Calculated properties

defect complex of an oxygen vacancy and an added nitrogen atom near the a-HfO2/a-InGa3Zn2O8 heterointerface, 2.5 Å from interface 1 on the amorphous InGa3Zn2O8 side by r²SCAN (remark: one site in one model; includes a wider rearrangement of the stack; a lower structure may be missing; not checked against measurements) -> binding energy (positive if bound) relative to a free N atom (charge +2 before and after) 2.48 eV, binding energy (positive if bound) relative to a free N atom (Fermi level at the CBM of amorphous InGa3Zn2O8) 3.69 eV
defect complex of an oxygen vacancy and an added nitrogen atom near the a-Al2O3/a-InGaZn4O7 heterointerface, 0.2 Å from interface 1 on the amorphous Al2O3 side by HSE06 (remark: one site in one model; a nearby site is lower; a lower state of another sort isn't counted; a lower structure may be missing; includes a wider rearrangement of the stack; not checked against measurements) -> binding energy (positive if bound) relative to a free N atom (charge +2 before and after) 2.22 eV, binding energy (positive if bound) relative to a free N atom (Fermi level at the VBM of amorphous InGaZn4O7) 2.88 eV, binding energy (positive if bound) relative to a free N atom (Fermi level at mid-gap of amorphous InGaZn4O7) 2.22 eV
an O vacancy with added N near the interface of amorphous SiO2 on amorphous InGaZnO4 (model 2), 6.6 Å into the amorphous InGaZnO4 from interface 1 by r²SCAN (remark: one site in one model; a nearby site is lower; a lower state of another sort isn't counted; a lower structure may be missing; includes a wider rearrangement of the stack; not checked against measurements) -> binding energy (positive if bound) relative to a free N atom (charge +2 before and after) 3.69 eV
defect complex of an oxygen vacancy and an added nitrogen atom near the a-Al2O3/a-InGaZnO4 heterointerface, 5.1 Å from interface 2 on the amorphous Al2O3 side by r²SCAN (remark: one site in one model; includes a wider rearrangement of the stack; not checked against measurements) -> binding energy (positive if bound) relative to a free N atom (charge +1 before and after) 4.24 eV